Within DFT (r2SCAN), the (2-1-16) surface of Zr6ON (R-3) is found to have a vacuum work function of 3.24 eV.
Within DFT (r2SCAN), the (11-21) face of YPt5 (P6/mmm, no. 191) is found to have a specific surface energy of 1.62 J m⁻².
LiZn2GaSe4 (I-42m) was studied in DFT (r2SCAN), where its B_0 equals 52 GPa.
Within DFT (r2SCAN), the (5 1 0) face of Ti3Al7 (C2/m, no. 12) is found to have a vacuum work function of 4.41 eV.
Within DFT (r2SCAN), the (1 1 1) face of fcc Pd is found to have a hydrogen adsorption energy calculated with the r²SCAN functional of -0.62 eV, a r2SCAN E_ad(CO) of -2.09 eV and a difference in adsorption energy (H minus CO) at the r2SCAN level of 1.47 eV.
chalcopyrite CuAlS2 (elements: metals) was studied in DFT (r2SCAN), where its formation energy of the most stable exchange antisite pair equals 1.47 eV.
Within DFT (r2SCAN), HfMnSi (Pnma) is found to have a crystal density of 9.27 g/cm³, an energy above the lowest-energy combination of other phases of -89 meV/atom, an energy of cohesion of 5.50 eV/atom and a DOS at E_F of 0.24 per eV per atom.
Within hybrid DFT (HSE06), CuI3 (P2/c, no. 13) is found to have a calculated E_g of 1.01 eV.
BaMg2In6O12 (P-6, no. 174) was studied in hybrid DFT (HSE06), where its formation energy equals -1.86 eV/atom.
Within r²SCAN+rVV10, Sr2Pd2In (C2/c) is found to have a crystal density of 6.62 g/cm³, an energy above the lowest-energy combination of other phases of -37 meV/atom, an energy of cohesion of 3.78 eV/atom and a DOS at E_F of 0.30 per eV per atom.
CuIn5Te8 (C2, no. 5) was studied in DFT (r2SCAN), where its volume per atom equals 35.0 Å^3/atom.
The (1 1 1) face of L12-ordered NiPt3 was studied in DFT (r2SCAN), where its r2SCAN E_ad(H2O) equals -0.68 eV, its r2SCAN E_ad(NH3) equals -1.13 eV and its r²SCAN relative adsorption energy ΔΔE_ads(H2O − NH3) equals 0.443 eV.
CuMg30AlO32 (P4/mmm) was studied in DFT (r2SCAN), where its shear modulus equals 127 GPa and its elastic modulus equals 305 GPa.
Within r²SCAN+rVV10, CrHfTe4 (P2/m, no. 10) is found to have a formation energy of -0.65 eV/atom.
Within r²SCANh, Ca7MgTi8Te8O48 (P312) is found to have a volume per atom of 12.5 Å^3/atom.
The (3 1 1) face of Ta2NbRh3 (Pmma, no. 51) was studied in DFT (r2SCAN) (remark: perhaps lowered by a distortion), where its specific surface energy equals 2.37 J m⁻².
Ag2SnTe2S (Cc, no. 9) was studied in DFT (r2SCAN), where its formation energy equals -0.21 eV/atom.
Cu2CrS4 (P-42m, no. 111) was studied in r²SCAN+rVV10, where its B_0 equals 33 GPa.
Within hybrid DFT (HSE06), gamma-WO3 is found to have a calculated E_g of 3.16 eV. In the lab, it shows a band gap of 2.7 eV (n-type).
Cr4Sn3(BP3O12)(PO4)5 (Cm) was studied in r²SCAN+U, where its calculated E_g equals 0.22 eV.
α-ThSi2-type LaGe2 (I41/amd) was studied in DFT (r2SCAN), where its formation energy equals -0.75 eV/atom.
Within DFT (r2SCAN), BaPdP2O7 (P-1) is found to have a volume per atom of 14.5 Å^3/atom.
Within the study of a defect (r²SCAN, against HSE06's band edges), the Mo_Ta defect in BiTaO4 (Pnna, no. 52) is found to have a defect formation energy at mid-gap under the most favorable growth conditions of -0.34 eV.
Within DD-r²SCANH with spin-orbit coupling, Ag2MgSiS4 (I-42m, no. 121) is found to have a calculated E_g of 3.19 eV.